Computed values

With PBEsol, we obtain for HfGeO4 in Pmn21 a hole mass (harmonic mean over directions) of 1.721 m_e.
With PBEsol, we obtain for monoclinic TiIr₃O₈ in C2/m (pressurized to 5 GPa) a volume of 10 Å³ per atom.
Calculations on KMgScN2 in P-4m2 (+1.6% uniaxial strain along [001]) with GW (G₀W₀@PBE) yield a calculated band gap of 2.5 eV.
With PBEsol, we obtain for monoclinic LiSbSe₂ in Cm an energy of formation of -0.6 eV per atom.
With PBE, we obtain for TbReMnGe2 in Imma a volume of 18 Å³ per atom.
With PBEsol, we obtain for monoclinic FePt₃B₄ in Pm (keeping the FeNi₃B₄ lattice) a density of states within about 0.2 eV of the Fermi level of 0.295 states/eV per atom.
Calculations on monoclinic LiScN₂Cl₂ in P2₁/c with LDA (remark: doubtful: it includes the strain energy of another functional's geometry) yield an energy of formation of -1.3 eV per atom.
With BLYP, we obtain for WHfSi2O8 in Imm2 (remark: doubtful: the gap is so narrow that the bands may be inverted) a hole mass (harmonic mean over directions) of 2.743 m_e.
Calculations on cubic Cs₂ScInI₆ in Fm3̄m with PET-MAD-S 1.6 (machine-learned potential) yield a volume of 46 Å³ per atom.
Calculations on trigonal Hg₃SSeTe in P3m1 with Stillinger-Weber (force field) yield a shear modulus (Hill average) of 16.80 GPa, a Young's modulus (Hill average) of 45.38 GPa, an elastic constant C11 of 72.13 GPa, an elastic constant C12 of 39.01 GPa, an elastic constant C13 of 38.12 GPa and an elastic constant C33 of 82.45 GPa.
With r²SCAN, we obtain for rhombohedral Rh₅PtB₆ in R32 ((0001) biaxial strain, ε = +1%) a density of states within about 0.4 eV of the Fermi level of 0.221 states/eV per atom.
With MACE-MPA-0+D3(BJ) (machine-learned potential), we obtain for rhombohedral In₃ScO₆ in R3 an energy of formation of -2.3 eV per atom.
With PBE, we obtain for trigonal Sn₂Si₆CGe₇ in P3m1 (remark: doubtful: it includes the strain energy of another functional's geometry) an energy of formation of 0.3 eV per atom.
With PBEsol, we obtain for monoclinic ordered Zr₀.₂Ti₀.₈N in C2/m (-1% uniaxial strain parallel to [010]) a lattice constant a of 10.08 Å, a lattice constant b of 2.995 Å, a lattice constant c of 7.449 Å, a density of 5.987 g/cm³, a mean distance to the nearest neighbour of 2.083 Å and a shortest distance from Ti to its first shell of neighbours of 2.060 Å.
Calculations on orthorhombic Sr₂SeCl₂ in Ibam (keeping the Sr₂SCl₂ lattice) with HSE06@PBE yield a calculated smallest direct gap of 3.495 eV.
Calculations on orthorhombic ordered W₀.₂Mo₀.₈ in Fmmm with PBE yield a lattice constant a of 3.167 Å, a lattice constant b of 4.484 Å, a lattice constant c of 22.37 Å, a density of 11.87 g/cm³, a mean distance to the nearest neighbour of 2.738 Å and a shortest distance from W to its first shell of neighbours of 2.745 Å.